ωB97X-D3(BJ) run on the reactant complex of the gas-phase protolysis AlCl3 + HI → AlCl2I + HCl, singlet finished: separation of the hydrogen and chlorine atoms between which the reaction forms a bond = 3.81 angstrom, hydrogen-chlorine bond order from Mayer analysis for the bond that the reaction forms = 0.00
r²SCAN run on amorphous In-Ga-Zn-O (In:Ga:Zn = 4:1:1), In atom (bonded to 6 O; 2.73 Å from the defect) at interstitial H (charge -1; as a hydroxyl; nearest metals Ga at 2.5 Å, Zn at 2.7 Å, In at 2.7 Å, Zn at 3.1 Å and In at 3.2 Å) (remark: not checked against measurements; a learned potential made the glass; it may ionize in a larger cell; metals trap two of the electrons, and in HSE06 such forms are almost never as stable as charge +1; without the cell's charged background, about 0.2 eV higher per unit of positive charge; with the core hole its sign may differ) finished: initial-state indium 1s core-electron binding energy minus its mean value in the film without defects = -0.37 eV, initial-state In 1s core-level binding energy shift relative to the same atom in the defect-free structure = 0.03 eV
r²SCAN + one-dimensional multiphonon theory with HSE06 coupling run on zinc-blende SiGe, substitutional Se on the Si site (SeSi), chemically ordered alloy, total spin moment of 0 μ_B in the +2 charge state and 1 μ_B in the +1 charge state (remark: other routes probably dominate; such values missed their lab check badly, and real capture can be far faster) finished: direct multiphonon hole capture cross-section at 300 K, charge state +1 = 1.9e-23 cm²
optB88-vdW//PBE0-D3(BJ) run on gas-phase reaction Al(CH3CH(CH3)O)(CH3)2 → Al(CH3CHO)(CH3)2 + CH3 (remark: not checked against measurements) finished: heat of reaction, ΔH, at 298 K = 336.0 kJ/mol
rev-vdW-DF2 run on AlCl₃ on unpassivated, bare Pd(111), molecular adsorbate, areal density 0.95 nm⁻² (remark: the same calculation in r2SCAN+rVV10 missed its lab check; counts from the monomer, though the vapour can be largely dimers) finished: adsorption energy (negative if bound) = -1.96 eV
scalar-relativistic Hartree-Fock run on isolated system of one neutral calcium atom and one neutral titanium atom, state: lowest found, energy reference: free atoms (remark: not checked against measurements) finished: pair potential V(r) at r = 0.2 Å = 8475.3 eV, pair potential V(r) at r = 0.25 Å = 5376.1 eV, pair potential V(r) at r = 0.3 Å = 3532.4 eV, pair potential V(r) at r = 0.35 Å = 2414.4 eV, pair potential V(r) at r = 0.4 Å = 1694.7 eV, pair potential V(r) at r = 0.45 Å = 1224.0 eV
r²SCAN+rVV10 run on porous methylated silica glass (SiCOH) containing two CH3 groups per three Si (modeled by Si₂₇C₁₈O₄₅H₅₄), reaction Si-O + NH3 → Si-NH2 + H-O of one molecule with one Si-O bond, at one 1.64 Å bond picked for a low transition state, with the attacked Si bonded to 3 O and 1 C, and the leaving O to 2 Si at an angle of 131° to the bond, before the molecule comes (remark: the glass is a bond-switching model) finished: net atomic charge on the attacked Si (Bader) = 3.15 e, QTAIM charge of the leaving O atom = -1.64 e
r²SCAN+rVV10 run on bilayer ZrSe₂ in antiparallel alignment as it slides from the AbC AcB to the AbC BaC configuration, compressive normal stress of 8 GPa across the layers, letters run bottom to top, capital letters denote anions (remark: not checked against measurements) finished: in-plane lattice constant held at the single-layer value = 3.791 angstrom, Δ(V_vac,top − V_vac,bottom) = -116.6 mV, switchable 2D sheet polarization (half the size of the change in dipole per area normal to the plane) = 0.516 pC/m, energy barrier to lateral sliding of the layers = 60.40 meV per unit cell, sliding energy barrier per unit area = 4.852 meV/Å^2, peak interlayer shear stress τ_max = 1107 MPa
RPBE ΔSCF on r²SCAN+rVV10 geometries run on bare Ru(0001), surface Ru atom (bonded to H and 9 Ru; level with the adsorbate-free surface's top heavy atom; one of 2 alike) beside the adsorbed product of the step NH3 → NH2* + H* (NH3 dissociates at a bond to H), coverage 0.99 per nm² (remark: the product may have lower forms) finished: Ru 3d5/2 binding energy (referenced to the Fermi level, calibrated to one measured line) = 279.66 eV, Ru 3d5/2 chemical shift referenced to the substrate's own Ru 3d5/2 line = -0.33 eV
r²SCAN run on Ni₃Si (Pm3̄m, cubic), interstitial O (Oᵢ) diffusion (remark: not checked against measurements) finished: migration energy for three-dimensional diffusion excluding zero-point energy = 0.95 eV, migration energy for three-dimensional diffusion including zero-point energy = 0.88 eV
r²SCAN with HSE06 band edges run on Al₇BN₈ (Cm, monoclinic), substitutional Sb on the B site (SbB), ordered alloy (remark: a charge may not be stable) finished: zero-phonon line energy E_ZPL for capture of a hole by the defect with charge +1 = 2.69 eV, reorganisation energy λ for hole capture by a centre of charge +1 = 0.95 eV, mean phonon energy of the q → q + 1 hole-capture transition with q = +1 = 77 meV, Huang–Rhys factor (lower bound) for hole capture in the +1 charge state = 12.3, classical hole capture barrier from the configuration coordinate diagram (initial charge +1) = 0.80 eV, emission FWHM at 300 K for hole capture in charge state +1 = 0.67 eV
HSE06 on r²SCAN geometries run on amorphous In-Ga-Zn oxide (In:Ga:Zn = 3:1:2), O atom (bonded to 2 In and 2 Zn; 3.27 Å from the defect) at an O vacancy (charge +2; the missing O was bonded to 1 In and 2 Zn; nearest metals Zn at 2.2 Å, In at 2.6 Å, Zn at 2.9 Å, Zn at 3.2 Å and In at 3.2 Å) (remark: such values missed their lab check; a learned potential made the glass) finished: C_Q(¹⁷O) = -2.00 MHz